First-principles data

Formula, System, Method, Remark, Result
an adlayer of NH3 on Mo(321), 1.11 nm² cell, harmonic free energies on RPBE//rev-vdW-DF2, "rough, and ignores reactions", "equilibrium adsorbate coverage at 200 °C, p(NH3) = 10 Pa 0.0 per nm²; equilibrium adsorbate coverage at 300 °C, p(NH3) = 10 Pa 0.0 per nm²; equilibrium adsorbate coverage at 400 °C, p(NH3) = 10 Pa 0.0 per nm²"
layer of adsorbed H atoms on Mo/Si-terminated tetragonal MoSi2(110), 1.25 nm² cell, harmonic free energies on optB88-vdW//rev-vdW-DF2, "not checked against measurements; rough, and ignores reactions", "equilibrium adsorbate coverage at 200 °C, p(H2) = 10 Pa 0.0 per nm²; equilibrium adsorbate coverage at 300 °C, p(H2) = 10 Pa 0.0 per nm²; equilibrium adsorbate coverage at 400 °C, p(H2) = 10 Pa 0.0 per nm²"